HSE06 on r2SCAN geometries run on non-crystalline InGaZnO₄, O atom (neighbours Ga at 1.89 Å (which has 4 O), Zn at 1.93 Å (4 O), In at 2.02 Å (4 O); 3.0 Å from the defect) at an O vacancy with one H 4.1 Å away (charge 0; as H on metal; the missing O was bonded to 2 In, 1 Ga and 1 Zn; the metals nearest to the vacant site are In at 1.9 Å, In at 2.1 Å, Zn at 2.2 Å, Ga at 3.3 Å and Ga at 3.4 Å) (remark: not checked against measurements; a learned potential made the glass; it may ionize in a larger cell; this form is never the stable one in HSE06) finished: oxygen-17 isotropic hyperfine coupling (HFC) = -37.9 MHz, ¹⁷O hyperfine principal value (smallest in magnitude) = -27.2 MHz, ¹⁷O hyperfine coupling A_yy (intermediate-magnitude principal value) = -27.6 MHz, largest-magnitude ¹⁷O A-tensor principal component = -58.9 MHz
r2SCAN+rVV10//rev-vdW-DF2 run on reaction Ni(CH2CHCH2)(Cp)* → Ni(CH2CHCH)(Cp)* + H* on Si-terminated NiSi2(111) precovered with 5.2 CH2CHCH2 per nm², A = 1.15 nm² (remark: the same calculation in rev-vdW-DF2 missed its lab check on clean surfaces' barriers; the layer has a lower arrangement that the search missed; the surface itself rearranges; counts from the reactant's rearranged layer; the top may be too high, as its layer is in a higher form than the reactant's; the search may have missed a lower arrangement of the layer; it binds differently on the clean surface) finished: ΔΔE_TS (covered − clean, each vs. gas phase) = 1.74 eV
DFT-HSE06 run on HfO₂/Si(001) stack, O atom (bonded to 1 Si at 1.64 Å and 2 Hf at 2.26 to 2.39 Å; 3.0 Å from the defect's centre; 1.4 Å into the amorphous HfO2 from the interface) at an O vacancy with added F (charge +1; 0.5 Å into the amorphous HfO2 from the interface) in a stack (remark: one small model of the interface) finished: ground-state IAO charge of O = -0.88 e
LDA on rescaled PBEsol geometries run on CoSi₂, open [112̄] step on the (111) surface, CaF2-type, no reconstruction, step one layer high (remark: not checked against measurements; not resolved from the numerical error) finished: step interaction parameter A (E_int/L = A/w² for step length L and terrace width w) = 411 meV Å
transition-state theory on RPBE with r2SCAN+rVV10's prefactor run on one Mg adatom at the A step of Ag(111), the step with a square microfacet (remark: the same calculation in r2SCAN+rVV10 missed its lab check on barriers) finished: rate constant k(25 °C) per path for hops along the step's lower edge = 6.9e+08 s⁻¹, rate constant k(100 °C) per path for hops along the step's lower edge = 4e+09 s⁻¹, rate constant k(250 °C) per path for hops along the step's lower edge = 2.9e+10 s⁻¹, rate constant k(400 °C) per path for hops along the step's lower edge = 8.9e+10 s⁻¹
ωB97M-V//ωB97X-D3(BJ) run on gaseous Co(C2H5)Cl finished: ground-state spin multiplicity (2S+1) = 4
r2SCAN+rVV10//rev-vdW-DF2 run on reaction Ru(dmbd)(CO)3(g) + 3 CH3OH(g) → Ru(s) + dmbd(g) + 6 HCHO(g), dmbd: 2,3-dimethylbutadiene (remark: this method missed its lab check, putting depositions too far uphill) finished: E_elec(products) − E_elec(reactants) = 5.69 eV, Δ_rG at 200 °C, p_i = 1 bar for every gas = 3.11 eV, Δ_rG at 300 °C, p_i = 1 bar for every gas = 2.67 eV, Δ_rG at 400 °C, p_i = 1 bar for every gas = 2.24 eV
DFT-HSE06 run on tetragonal perovskite BaTiO₃, Pd(Ti) (remark: the perfect host is probably unstable at 0 K) finished: shortest Pd–O bond length, q = -3 = 2.17 Å, displacement of Pd from the lattice site in charge state -3 = 0.10 Å
PBE0-D3(BJ) on r2SCAN+rVV10 geometries run on glassy HfSiO₄, reaction Si-O + HBr → Si-Br + H-O of one molecule with one Si-O bond, for one representative 1.62 Å Si–O bond, attacked Si coordinated by 4 O, leaving O by 2 Si, Si–O–Si angle 138° (remark: the same calculation in r2SCAN+rVV10 missed its lab check on reaction energies; a learned potential made the glass; other bonds change too; the search is unsure in glasses with a metal) finished: E(product) − E(empty glass) − E(free molecule) = 0.78 eV
DLPNO-CCSD(T)/CBS//B3LYP-D4 plus ωB97M-V/SMD solvation run on Si-H bond oxidation by H₂O₂ in aqueous solution (Si cluster model Si(SiH₃)₃-H), one-step oxidation, [etchant] = 1 M, 3 extra explicit H2O (remark: this method missed its lab check) finished: reactant-complex free energy at 25 °C, referenced to the free reactants = 32.9 kJ/mol, Gibbs free energy of the transition state (Si–O and H–O formation, Si–H and O–O cleavage) relative to the separated reactants at 25 °C = 151.6 kJ/mol, Gibbs free energy change from the separated reactants to the product complex at 25 °C = -382.5 kJ/mol
r2SCAN+rVV10 run on dimerized Si(100) slab (2×1 reconstruction, one terminal H per dimer atom), band of the skeletal bend at CH bonded to two C and Ru (mixed with the skeletal bend at Ru bonded to five C and two Si; bend of CH bonded to two C and Ru; the higher in wavenumber of 2 such; one mode per cell) at the reacting site after the step Si-H* + Ru(EtCp)(dmpd) → Si-Ru(EtCp)* + Hdmpd (dmpd = 2,4-dimethylpentadienyl), simulation cell of 1.2 nm² (remark: the product may have lower forms) finished: relative weight of the specified vibration in the band = 35 %
DFT-HSE06 run on interstitial hydrogen near the interface between Al₂O₃ and Si(001), 0.5 Å into the amorphous Al2O3 from interface 1, the upper (001) face of Si against Al2O3, bonded to 1 O at charge +1, bonded to 1 Al at charge -1 (remark: one site in one model; its rebonding leaves an atom further out short of a bond) finished: total spin magnetisation in charge state 0 = 1 μB, d(H–Si), shortest bond of the H atom, q = 0 = 1.483 Å, IAO charge on the hydrogen atom (q = 0) = -0.13 e, Hirshfeld spin on the main spin-bearing atom, Si, q = 0 = 0.51 μB
PBEsol on HSE06 geometries run on HfZrO₄ (Pc, monoclinic), Al(Hf)-F(O) complex, polar orthorhombic phase, Hf and Zr in alternate (001) planes, charge +1, spin 1/2, on the O site with 2 Hf and 1 Zr at a mean 2.11 Å, about C1 symmetry, nucleus: O with 2 Hf at 2.01 to 2.20 Å and 1 Zr at 2.16 Å, 2.72 Å from the atom with the most spin (remark: a lower, rearranged state exists) finished: ¹⁷O isotropic hyperfine coupling constant = -3.80 MHz, uniaxial hyperfine constant b of the oxygen-17 nucleus (A∥ = a + 2b) = -9.60 MHz, ¹⁷O C_Q = 1.43 MHz, spin density integrated over the atom's Voronoi cell = 0.059 electrons
HSE06 at r2SCAN's lattice run on zinc-blende InP (F4̄3m, cubic), Cd(In)-Si(In) complex, charge 0, Cs symmetry, local vibrational mode: the 2nd highest of 8 found about its light atoms (remark: further local modes may be missing) finished: harmonic frequency calculated in the 64-atom host supercell with one k-point = 418 cm⁻¹
r2SCAN ΔSCF on HSE06 geometries run on SiO₂ on (11̄00) GaN, Ga atom (bonded to 3 N at 1.99 to 2.02 Å; 0.0 Å from the defect's centre; 0.6 Å into the GaN from the interface) at a Ga dangling bond (backed by three N) (charge 0; spin moment 1 μB; 0.6 Å into the GaN from the interface) in a stack (remark: atoms' shifts narrowly missed their lab check; one small model of the interface; the mean of any spin-split line) finished: E_B(Ga 2p) − ⟨E_B⟩(Ga 2p inside defect-free GaN) = -0.23 eV
DFT-r2SCAN run on polar orthorhombic HfO₂ (Pca2₁, orthorhombic), N(O), 3-fold Hf-coordinated O site, mean distance 2.10 Å, total magnetic moment 0 μB for q = +3 and 1 μB for q = +2 (remark: it has rearranged away from the named sites; the carrier changes its orbital on the way; one vibration describes it poorly; from an extrapolated curve; such barriers missed their lab check, and real ones can be far lower) finished: classical thermal barrier for electron capture from the 1D configuration-coordinate model, starting charge state +3 = 0.00 eV
rev-vdW-DF2 run on bare rutile TiO2(110), ordered monolayer of the carboxylic acid C9H18O2 (R-COOH → RCOO* + H*, R = octyl, H* on a surface anion), 3.49 molecules per nm², 2 per cell (remark: this kind of calculation missed its lab check; sensitive to the slab's thickness; such changes were mostly too negative) finished: work function shift ΔΦ on coating (vacuum-level step, excluding band bending) = -1.36 eV
DFT-r2SCAN run on non-crystalline Ga₂O₃, O atom (bonded to 3 Ga; 2.73 Å from the defect) at an O vacancy with one H 2.4 Å away (charge -1; as H on metal; the missing O was bonded to 4 Ga; the metals nearest to the vacant site are Ga at 1.2 Å, Ga at 1.5 Å, Ga at 3.2 Å, Ga at 3.4 Å and Ga at 3.4 Å) (remark: such values missed their lab check; a learned potential made the glass; metals trap two of the electrons) finished: nuclear quadrupole coupling constant C_Q of ¹⁷O = 6.89 MHz, electric-field-gradient (EFG) asymmetry η = 0.45
HSE06-D3(BJ)//r2SCAN+rVV10 run on α-Al₂O₃(0001) bearing 15.3 bridging OH per nm² (hydroxylated), reaction O-H* + Ga(NMe2)3 → O-Ga(NMe2)2* + HNMe2 (first ligand exchange), simulation cell of area 1.37 nm² (remark: not checked against measurements) finished: pre-reaction adsorption energy (negative = energetically favorable) = -1.78 eV, energy of reaction ΔE_r at the most favourable site studied (reactants and products both separated) = -1.54 eV
RPBE on r2SCAN geometries run on ScAl (Pm3̄m, cubic), Sn(Sc) (remark: not checked against measurements; may not be converged with the cell's size) finished: dissolution energy of Sn with elemental bulk Sn and Sc as reference states = 1.40 eV
TASK on r2SCAN+rVV10 geometries run on 2H-stacked MoSe₂ (P63/mmc) in which zirconium substitutes for 4.17% of the molybdenum atoms (impurity density 6.7×10²⁰ cm⁻³), bulk layered structure, periodically repeated neutral impurities, r2SCAN+rVV10 lattice of the pure host, spin-orbit coupling not included (remark: not checked against measurements; its carriers are neither clearly free nor bound) finished: E(lowest split CBM level, doped) − E_CBM(undoped) = -0.025 eV, lowest-sublevel spectral weight of the split conduction band minimum (CBM) = 33 %, energy of the second-lowest split conduction-band-edge level in the doped crystal relative to the undoped edge = 0.066 eV, CB-edge spectral weight in the 2nd-lowest split level = 60 %
r2SCAN+rVV10 run on a shorted capacitor of wurtzite Al0.67Sc0.33N (0001) between Pt(111) electrodes, 8 cation planes thick, ordered alloy with zigzag chains of the rarer cation, fcc Pt strained to fit the film, abrupt single-domain model, polarized from bottom to top, with one added N atom in the layer of cation plane 6 from the bottom, one per 55 Å², neutral cell (remark: not checked against measurements) finished: distance from the added N to the nearest Sc after relaxation = 2.10 Å, distance from the added N to the nearest N (after relaxation) = 1.38 Å, distance from the added N to the nearest Al after relaxation = 1.82 Å
harmonic transition-state theory on optB88-vdW//rev-vdW-DF2 run on elementary step AlI* → Al* + I* on the mixed Al/Co-terminated CoAl(110) surface bearing 6.6 pre-adsorbed O per nm², A = 0.91 nm² (remark: the same calculation in rev-vdW-DF2 missed its lab check on clean surfaces' barriers) finished: log10 of the forward rate constant in s⁻¹ at 200 °C = 3.5, log10 of the forward rate constant in s⁻¹ at 300 °C = 5.1, log10 of the forward rate constant in s⁻¹ at 400 °C = 6.2, log10 of the reverse rate coefficient in s⁻¹ per surface site at 300 °C, for unit coverages of the reacting species = 8.4
r2SCAN on r2SCAN+rVV10 geometries run on α-cristobalite SiO2(101) with 4.9 single silanols per nm², I atom (in a molecule with no bond to the surface; bonded to 5 F) of intact adsorbed IF5, coverage 0.61 per nm² finished: atoms-in-molecules (AIM) charge on I in the ground state = 3.07 e, Bader charge on I in the core-hole state, including the charge of the hole = 2.92 e, Bader electrons gained by the adsorbate upon core-hole creation (overestimates the charge transfer) = 0.18